MgTe in R-3m by r2SCAN+rVV10 → field gradient Vzz (Mg) 0.44 ×10²¹ V/m², field gradient's asymmetry (Mg) 0.00, quadrupole coupling size (Mg) 2.13 MHz, highest NQR line (Mg) 0.640 MHz, field gradient Vzz (Te) -2.15 ×10²¹ V/m², field gradient's asymmetry (Te) 0.00
BaAgP in P-6m2 by r2SCAN+rVV10 → field gradient Vzz (P) -4.28 ×10²¹ V/m², field gradient's asymmetry (P) 0.00
Rb2CrO3 in C2/c by r2SCAN+U → field gradient Vzz (Rb) 6.27 ×10²¹ V/m², field gradient's asymmetry (Rb) 0.45, quadrupole coupling size (Rb) 20.2 MHz, highest NQR line (Rb) 10.5 MHz, field gradient Vzz (Cr) -5.10 ×10²¹ V/m², field gradient's asymmetry (Cr) 0.40
CaSc2Ru in P4/mmm by r²SCAN → field gradient Vzz (Ca) -2.34 ×10²¹ V/m², field gradient's asymmetry (Ca) 0.00, quadrupole coupling size (Ca) 2.31 MHz, highest NQR line (Ca) 0.494 MHz, field gradient Vzz (Sc) 0.70 ×10²¹ V/m², field gradient's asymmetry (Sc) 0.00